Task: estimate the LAK on r²SCAN geometries result for an O atom (neighbours Ga at 1.86 Å (which has 4 O), Ga at 1.88 Å (4 O), In at 2.20 Å (5 O); 2.41 Å from the defect) at an O vacancy (charge +2; the missing O was bonded to 2 Ga and 1 Zn; nearest metals Ga at 1.6 Å, Zn at 1.9 Å, Zn at 2.5 Å, Ga at 2.8 Å and Zn at 3.1 Å) in amorphous form of InGaZnO₄ (remark: such values missed their lab check; a learned potential made the glass; includes a lasting rearrangement of the glass).
Answer: quadrupole coupling C_Q of ¹⁷O 5.65 MHz and field-gradient asymmetry η 0.26